Computed values

When an O vacancy near the interface of orthorhombic Hf0.5Zr0.5O2(100) on amorphous SiO2 (d = 1.8 Å from interface 2 into the orthorhombic Hf0.5Zr0.5O2 layer, nearest neighbours 1 Hf, 2 Zr) is calculated with HSE06 (remark: one site in one model; this method missed its lab check), the trap level Et(+1/0) referenced to EV of orthorhombic Hf0.5Zr0.5O2 is 4.03 eV, the transition level below conduction band of orthorhombic Hf0.5Zr0.5O2 (+1/0) is 1.54 eV, the trap energy ET − EV for the +1/0 transition, with respect to the a-SiO2 valence band is 4.46 eV, the trap depth below the conduction band of amorphous SiO2, +1/0 transition is 3.02 eV, the trap level Et(0/-2) referenced to EV of orthorhombic Hf0.5Zr0.5O2 is 4.96 eV and the transition level below conduction band of orthorhombic Hf0.5Zr0.5O2 (0/-2) is 0.60 eV.